Compound, Space group, Case, Functional, Remark, Result
MgZrTiO5, Cmc21, at 8 GPa, HSE06+BSE, -, binding energy of the first direct exciton 0.980 eV; energy of the lowest optically active exciton 4.209 eV; index of refraction n at a wavelength of 589 nm accounting for electron-hole attraction 2.146
SrCa2S3, P-3m1, -, OFR2, -, m_e* 0.42 m₀
rhombohedral CaLa₂O₆Zr, "R3, #146", -, r2SCAN, -, formation enthalpy -3.6 eV per atom
NbGa3, I4/mmm, -0.8% uniaxial strain along [001], r2SCAN, doubtful, "phonon resistivity ρ_ph perpendicular to c at T = 300 K 24.11 uOhm cm; ρ_c (phonon-limited, 300 K) 26.21 uOhm cm; EPC constant λ 0.112; electronic mean free path ℓ at 300 K 28.74 nm"